- L12 TaIr<sub>3</sub> in Pm-3m, biaxially strained by +0.75% in the (001) plane: CHGNet 0.3.0 (machine-learned potential) lowest Γ-point phonon frequency excluding acoustic modes (imaginary reported as negative) 19.97 cm⁻¹